Relaxed structures from a DFT study of C on O's site next to Sc on Hf's site in HfO2 (P21/c); on the O site with 3 Hf at a mean 2.08 Å

They can include metastable forms, forms that only their symmetry keeps from distorting, and reference structures, such as a clean host or a free molecule. Many lattices were held, and may come from another functional. Learned potentials proposed many of the starting structures, and made any amorphous part.

A supercell with the defect (1 C, 47 Hf, 95 O and 1 Sc atoms, charge +1, net moment 2 μB), relaxed in HSE06:
144
Lattice="-4.2489 10.3633 -5.2169 4.2489 10.3633 5.2169 11.0918 -5.1816 -5.2374" pbc="T T T"
Hf 7.686 5.391 -8.863
O 6.124 6.52 -7.934
O 6.667 3.888 -7.742
O 6.602 9.045 -7.726
O 8.525 11.156 -7.149
O 8.458 0.858 -7.023
O 3.353 6.05 -7.037
O 8.443 6.006 -6.978
Hf 5.066 4.979 -6.743
Hf 5.061 10.132 -6.748
Hf 7.301 2.392 -6.311
Hf 2.181 7.557 -6.31
Hf 7.305 7.573 -6.306
O 9.024 -1.745 -6.059
O 9.045 3.452 -6.086
O 3.903 3.463 -6.022
O -1.187 8.624 -6.036
O 3.898 8.645 -6.024
O 9.025 8.67 -6.016
O 10.832 1.288 -5.353
O 10.847 6.448 -5.354
O 0.68 11.599 -5.358
O 5.757 11.611 -5.36
O 10.963 -3.928 -5.335
O 5.74 1.258 -5.343
O 0.613 6.449 -5.331
O 5.738 6.443 -5.336
O 10.864 11.603 -5.331
O 6.219 3.932 -5.131
O 1.107 9.105 -5.112
O 6.212 9.099 -5.111
O 8.079 12.038 -4.483
O 8.042 1.745 -4.436
O 2.938 6.896 -4.435
O 8.037 6.928 -4.419
O 2.947 12.083 -4.431
Hf 9.755 -2.378 -4.16
Hf 9.753 2.841 -4.176
Sc -0.174 13.121 -4.211
Hf 4.662 13.167 -4.151
Hf 9.753 13.178 -4.152
Hf 4.65 2.806 -4.146
Hf -0.461 8.006 -4.139
Hf 4.655 7.979 -4.138
Hf 9.762 7.987 -4.139
C -2.446 12.807 -3.937
Hf 6.871 0.22 -3.718
Hf 11.864 0.243 -3.746
Hf 1.764 5.405 -3.709
Hf 6.872 5.406 -3.706
Hf 11.998 5.391 -3.709
Hf 1.787 10.566 -3.694
Hf 6.873 10.572 -3.702
Hf 11.989 10.586 -3.687
Hf 6.865 15.755 -3.706
O -1.599 9.642 -3.499
O -2.053 13.978 -3.484
O 8.587 -0.869 -3.446
O 3.473 4.304 -3.415
O 8.601 4.34 -3.446
O 3.483 9.474 -3.401
O 8.595 9.494 -3.412
O 3.477 14.674 -3.419
O 8.583 14.658 -3.418
O 10.421 1.344 -2.759
O 5.306 1.333 -2.738
O 0.187 6.513 -2.726
O 5.311 6.515 -2.726
O 10.436 6.514 -2.737
O 0.256 11.685 -2.708
O 5.313 11.693 -2.739
O 10.422 11.729 -2.731
O 5.3 16.88 -2.73
O 5.786 -1.333 -2.511
O 5.794 3.845 -2.531
O 10.904 3.837 -2.521
O 0.671 3.85 -2.518
O 0.659 9.012 -2.508
O 5.792 9.025 -2.495
O 10.899 9.035 -2.509
O 5.784 14.208 -2.511
O 0.571 14.267 -2.521
O 7.623 0.869 -1.842
O 12.746 6.042 -1.825
O 2.506 6.054 -1.835
O 7.621 6.051 -1.812
O 2.525 11.232 -1.805
O 7.622 11.249 -1.829
O 2.482 16.407 -1.795
O 2.482 0.878 -1.712
Hf 4.229 -0.211 -1.53
Hf -0.918 4.978 -1.547
Hf 4.229 4.958 -1.538
Hf 9.346 4.966 -1.543
Hf 4.224 10.138 -1.52
Hf 9.331 10.15 -1.536
Hf -0.876 10.178 -1.538
Hf 4.217 15.33 -1.536
Hf -0.84 15.354 -1.423
Hf 6.475 2.382 -1.122
Hf 11.576 2.353 -1.119
Hf 1.335 2.46 -1.131
Hf 1.329 7.543 -1.098
Hf 11.555 7.549 -1.101
Hf 6.447 7.554 -1.087
Hf 1.322 12.729 -1.099
Hf 6.439 12.738 -1.091
Hf 1.344 17.936 -1.075
O 8.196 3.446 -0.833
O 13.288 3.433 -0.839
O 3.074 3.462 -0.787
O 3.032 8.635 -0.787
O 8.154 8.654 -0.801
O 3.03 13.825 -0.823
O 4.875 6.44 -0.112
O 9.988 6.429 -0.121
O 4.877 11.619 -0.121
O 10.498 3.907 0.09
O 0.173 3.994 0.058
O 5.46 3.961 0.062
O 0.252 9.115 0.106
O 5.344 9.109 0.127
O 10.468 9.102 0.097
O 0.252 14.291 0.128
O 5.34 14.294 0.094
O 0.224 19.47 0.126
O 2.107 6.772 0.77
O 7.179 6.92 0.81
O 12.312 6.882 0.776
O 2.067 12.076 0.782
O 7.171 12.085 0.813
O 2.047 17.315 0.839
Hf 3.783 7.969 1.08
Hf 8.9 8 1.078
Hf 3.779 13.165 1.056
Hf 6.018 5.411 1.518
Hf 6.002 10.579 1.535
O 2.61 9.464 1.816
O 7.722 9.513 1.814
O 2.614 14.685 1.791
O 4.41 6.501 2.503
O 4.438 11.701 2.485
O 4.927 9.023 2.729
Hf 3.374 10.146 3.692

A supercell with the defect (1 C, 47 Hf, 95 O and 1 Sc atoms, charge +1), relaxed in HSE06:
144
Lattice="-4.2489 10.3633 -5.2169 4.2489 10.3633 5.2169 11.0918 -5.1816 -5.2374" pbc="T T T"
Hf 7.704 5.462 -8.857
O 6.059 6.491 -7.905
O 6.672 3.9 -7.734
O 6.589 9.088 -7.708
O 8.525 11.179 -7.144
O 8.471 0.867 -7.022
O 3.338 6.042 -7.029
O 8.5 6.056 -7.011
Hf 5.063 4.977 -6.735
Hf 5.044 10.143 -6.733
Hf 7.299 2.399 -6.314
Hf 2.178 7.556 -6.309
Hf 7.299 7.586 -6.337
O 9.036 3.472 -6.069
O 9.05 -1.737 -6.034
O 3.894 3.459 -6.014
O -1.191 8.634 -6.03
O 3.893 8.647 -6.019
O 9.018 8.689 -6.014
O 10.851 6.445 -5.356
O 0.671 11.59 -5.364
O 5.759 11.619 -5.356
O 5.743 1.257 -5.345
O 10.827 1.271 -5.344
O 0.612 6.447 -5.334
O 5.741 6.446 -5.33
O 10.868 11.62 -5.323
O 6.214 3.931 -5.124
O 1.107 9.1 -5.11
O 6.211 9.102 -5.109
O 8.089 12.041 -4.481
O 8.043 1.746 -4.437
O 2.942 6.89 -4.435
O 8.045 6.915 -4.448
O 2.949 12.077 -4.438
Hf 9.745 2.851 -4.169
Sc -0.258 13.086 -4.214
Hf 4.658 13.17 -4.15
Hf 9.795 -2.379 -4.132
Hf 4.647 2.801 -4.147
Hf -0.466 8.009 -4.133
Hf 4.659 7.977 -4.137
Hf 9.758 7.985 -4.143
Hf 9.766 13.198 -4.141
Hf 6.877 0.219 -3.72
Hf 11.846 0.262 -3.719
Hf 1.763 5.409 -3.717
Hf 6.869 5.413 -3.707
Hf 12 5.396 -3.706
Hf 1.786 10.568 -3.701
Hf 6.88 10.576 -3.705
Hf 11.991 10.589 -3.68
C -2.539 12.796 -3.655
Hf 6.873 15.76 -3.703
O -1.606 9.605 -3.471
O 8.594 -0.869 -3.441
O 3.455 4.282 -3.398
O 8.596 4.34 -3.436
O 3.481 9.471 -3.402
O 8.596 9.487 -3.408
O -2.04 13.955 -3.42
O 8.57 14.645 -3.403
O 3.458 14.665 -3.416
O 10.416 1.366 -2.751
O 5.304 1.331 -2.742
O 0.188 6.508 -2.724
O 5.304 6.508 -2.72
O 10.445 6.519 -2.735
O 0.252 11.674 -2.714
O 5.313 11.69 -2.744
O 10.428 11.734 -2.727
O 5.294 16.878 -2.735
O 5.786 -1.335 -2.512
O 0.662 3.849 -2.54
O 5.784 3.847 -2.525
O 10.906 3.852 -2.515
O 0.673 9.005 -2.503
O 5.791 9.022 -2.496
O 10.905 9.04 -2.501
O 5.774 14.208 -2.516
O 0.541 14.263 -2.515
O 2.493 0.883 -1.75
O 7.615 0.879 -1.842
O 2.504 6.05 -1.836
O 7.629 6.066 -1.824
O 12.769 6.062 -1.831
O 2.524 11.238 -1.813
O 7.624 11.248 -1.832
O 2.475 16.412 -1.802
Hf 4.235 -0.216 -1.536
Hf 4.218 4.945 -1.528
Hf -0.915 4.974 -1.54
Hf 9.345 4.972 -1.54
Hf 4.219 10.137 -1.527
Hf 9.332 10.147 -1.533
Hf -0.854 10.159 -1.54
Hf 4.213 15.334 -1.543
Hf -0.839 15.374 -1.406
Hf 1.331 2.45 -1.21
Hf 6.46 2.387 -1.114
Hf 11.576 2.369 -1.105
Hf 1.332 7.533 -1.093
Hf 6.442 7.55 -1.086
Hf 11.573 7.557 -1.091
Hf 1.312 12.731 -1.11
Hf 6.437 12.737 -1.098
Hf 1.348 17.942 -1.072
O 3.021 3.461 -0.763
O 8.183 3.46 -0.825
O 13.286 3.454 -0.828
O 3.027 8.634 -0.782
O 8.15 8.655 -0.798
O 3.017 13.834 -0.825
O -0.061 1.3 -0.099
O 4.867 6.435 -0.11
O 10.001 6.436 -0.122
O 4.874 11.616 -0.131
O 5.418 3.946 0.064
O 10.494 3.912 0.092
O 0.247 3.956 0.079
O 0.255 9.107 0.111
O 5.34 9.101 0.122
O 10.471 9.1 0.1
O 0.248 14.296 0.135
O 5.335 14.293 0.085
O 0.221 19.502 0.127
O 2.107 6.763 0.773
O 7.177 6.902 0.802
O 12.338 6.874 0.776
O 2.068 12.072 0.771
O 7.171 12.076 0.803
O 2.053 17.305 0.831
Hf 3.768 13.168 1.036
Hf 3.78 7.967 1.081
Hf 8.897 7.992 1.074
Hf 5.998 5.396 1.516
Hf 6.008 10.569 1.516
O 2.61 9.46 1.828
O 7.72 9.499 1.809
O 2.608 14.678 1.802
O 4.403 6.503 2.507
O 4.445 11.703 2.468
O 4.929 9.025 2.727
Hf 3.381 10.144 3.692
